Compound; System; Theory; Remark; Height z (z = 0 at the top heavy atom of the adsorbate-free surface) [angstrom]
bare (-111) surface of monoclinic HfO2; "Zr atom (in C9H17N2Zr; bonded to 2 N and 5 C, and to 2 O of the surface) of the adsorbed product of the step ZrCp(NMe2)3 → Zr(C5H5)(NMe2)2* + NMe2*, adsorption density 0.76 nm⁻²"; r2SCAN+rVV10; the product may have lower forms; 1.4
am-SiO2 with a surface concentration of 4.1 Si-CH3 moieties per nm²; "C atom (in a molecule with no bond to the surface; bonded to 3 H and C; one of 2 alike) of intact adsorbed Hf(MeCp)2Me(OMe), adsorption density 0.69 nm⁻²"; r2SCAN+rVV10; one small patch, and a learned potential made the glass; 0.4